First-principles data

r2SCAN+rVV10 run on SiTeS4 [P1] finished: formation enthalpy = -0.4 eV/atom
DFT-HSE06 run on MgNiBO4 [Pnma] finished: formation enthalpy = -2.2 eV/atom
r2SCAN+rVV10 run on Hf3Te5 [C2/c, No. 15] finished: formation enthalpy = -0.9 eV/atom
DFT-r2SCAN run on Mg3Be4ON4 [R-3m] finished: formation enthalpy = -1.5 eV/atom
r2SCAN+rVV10 run on ZrRu2O7 [P2/c, No. 13] finished: formation enthalpy = -1.9 eV/atom
DFT-r2SCAN run on ZrO2 [P42/nmc] finished: formation enthalpy = -3.7 eV/atom [expt.: ZrO2 (baddeleyite, P21/c): formation enthalpy -3.7916 eV/atom (298 K)]
DFT-r2SCAN run on L12 Ni3Ge [Pm-3m] finished: formation enthalpy = -0.2 eV/atom [expt.: formation enthalpy -117 kJ/mol]
r2SCANh run on AgZn2InS4 [P-3m1] finished: formation enthalpy = -0.8 eV/atom